Calculations on Cs2 O7 Zr3 (space group P-421m, tetragonal) (gap: G0W0) with G0W0@r2SCAN yield a minimum vertical gap from one-shot GW before the excitonic correction of 6.10 eV.
With G0W0@r2SCAN, we obtain for lithium peroxide (Li2O2) (space group P-62m, hexagonal) (gap: G0W0) a minimum vertical gap from one-shot GW before the excitonic correction of 7.16 eV.
Calculations on rubidium dititanate (Rb2Ti2O5) (space group C2/m, monoclinic) (gap: G0W0) with G0W0@r2SCAN yield a minimum vertical gap from one-shot GW before the excitonic correction of 6.49 eV.